Computed values

Q: What does vdW-DF2 give for rhombohedral PdMnS2(11-20) in R-3m (film thickness 4.7 Å)?
A: The DOS near E_F (about ±0.2 eV) is 0.612 states/eV per atom, the spin polarization near E_F is 11.07 % and the max. atomic spin moment m_s is 3.771 Bohr magnetons.

Task: estimate the HSE12s result for cubic AlPtLi2 in F-43m.
Answer: DOS near E_F (about ±0.2 eV) 0.301 states/eV per atom and avg. Fermi velocity v_F 9.879 10⁵ m/s

Q: What does DFT-PBEsol give for tetragonal SnAu3Pd4(100) in I4/mmm (film thickness 4.2 Å) (remark: doubtful)?
A: The DOS near E_F (about ±0.2 eV) is 0.565 states/eV per atom.

Q: What does SCAN+rVV10 give for Mg6AuBi2 in P-62m?
A: The DOS near E_F (about ±0.2 eV) is 0.191 states/eV per atom.

Task: estimate the v2-sregTM result for tetragonal AlTa2(001) in I41/amd (film thickness 12.9 Å).
Answer: DOS near E_F (about ±0.2 eV) 0.598 states/eV per atom

Task: estimate the DFT-r2SCAN result for monoclinic SrBa3 in C2/m.
Answer: DOS near E_F (about ±0.2 eV) 1.619 states/eV per atom

Task: estimate the DFT-r2SCAN result for Co2Ge in P4/nmm.
Answer: DOS near E_F (about ±0.2 eV) 0.700 states/eV per atom, spin polarization near E_F -34.98 % and max. atomic spin moment m_s 1.458 Bohr magnetons

Q: What does DFT-r2SCAN give for rhombohedral ZnPt2Rh in R-3m?
A: The DOS near E_F (about ±0.2 eV) is 0.692 states/eV per atom, the avg. Fermi velocity v_F is 4.661 10⁵ m/s, the spin polarization near E_F is -13.00 % and the max. atomic spin moment m_s is 1.026 Bohr magnetons.

Task: estimate the TM result for a (311) slab of Ag (silver) (film thickness 15.9 Å).
Answer: DOS near E_F (about ±0.2 eV) 0.287 states/eV per atom

Task: estimate the mBEEF result for the (100) surface of LaIrPtSi2 in P4/nmm (6.3 Å film).
Answer: DOS near E_F (about ±0.2 eV) 0.664 states/eV per atom

Q: What does WC give for a (10-10) thin film of Au6Sr2Ba (t_film ≈ 7 Å, surface ∥ parent {11-20}_hex, Pt replacing the outermost Au)?
A: The DOS near E_F (about ±0.2 eV) is 0.759 states/eV per atom.

Task: estimate the BLYP result for rhombohedral ZnCu2AuY4(10-10) in R-3m (film thickness 4.3 Å).
Answer: DOS near E_F (about ±0.2 eV) 1.267 states/eV per atom

Task: estimate the DFT-HSE06 result for monoclinic Mo4W3Ta4(110) in C2/m (film thickness 13.3 Å).
Answer: DOS near E_F (about ±0.2 eV) 0.551 states/eV per atom

Task: estimate the PBEsol+SOC result for the (100) surface of TaRh in Pmma (20.4 Å film).
Answer: DOS near E_F (about ±0.2 eV) 0.734 states/eV per atom

Q: What does DFT-r2SCAN give for tetragonal VTiC(110) in I41md (film thickness 6.4 Å)?
A: The DOS near E_F (about ±0.2 eV) is 0.818 states/eV per atom.

Task: estimate the DFT-PBEsol result for tetragonal NiIr3(100) in I4/mmm (film thickness 3.7 Å).
Answer: DOS near E_F (about ±0.2 eV) 1.942 states/eV per atom

Q: What does vdW-DF-cx give for orthorhombic MoTaSi(010) in Ima2 (film thickness 9.0 Å)?
A: The DOS near E_F (about ±0.2 eV) is 0.954 states/eV per atom.

Task: estimate the DFT (LDA) result for monoclinic PdCaGe(010) in P21/c (film thickness 5.7 Å).
Answer: DOS near E_F (about ±0.2 eV) 0.654 states/eV per atom

Task: estimate the vdW-DF2 result for rhombohedral Cu2NiCo2 in R-3m.
Answer: DOS near E_F (about ±0.2 eV) 0.864 states/eV per atom, spin polarization near E_F -65.21 % and max. atomic spin moment m_s 1.623 Bohr magnetons

Task: estimate the r2SCAN+rVV10 result for a (010) slab of orthorhombic FeSb2 (iron diantimonide) in Pnnm (film thickness 6.4 Å).
Answer: DOS near E_F (about ±0.2 eV) 0.560 states/eV per atom, spin polarization near E_F 26.96 % and max. atomic spin moment m_s 2.208 Bohr magnetons

Task: estimate the WC result for cubic PdMoHf2 in Fm-3m.
Answer: DOS near E_F (about ±0.2 eV) 0.418 states/eV per atom and avg. Fermi velocity v_F 4.356 10⁵ m/s

Task: estimate the DFT-r2SCAN result for a (001) thin film of AgIrMoW (ca. 10 Å thick, in the ordered crystal's own setting, outermost Mo sites occupied by Nb).
Answer: DOS near E_F (about ±0.2 eV) 0.659 states/eV per atom

Q: What does DFT (LDA) give for orthorhombic NiRh3(110) in Pmmm (film thickness 6.5 Å)?
A: The DOS near E_F (about ±0.2 eV) is 1.922 states/eV per atom.

Task: estimate the WC result for monoclinic AlCoLa in C2/m.
Answer: DOS near E_F (about ±0.2 eV) 0.696 states/eV per atom